First-principles data

a Ta2AlO6(001) slab (P42/mnm) (17.9 Å thin film) was studied in optB88-vdW, where its ionization potential equals 5.4 eV.
Within PBEsol, a Mg2GeSe4(101) slab (I-42m) (5.2 Å thin film) is found to have an ionization potential of 6.3 eV.